HSE06 predicts that a vacancy on N's site in BN (F-43m) (charge +1) (remark: from a small supercell, whose images affect the defect strongly; a lower structure may have been missed; this charge state may not be the stable one) has a distance of the 4 nearest-neighbour B atoms from the vacant lattice site of 1.65 Å.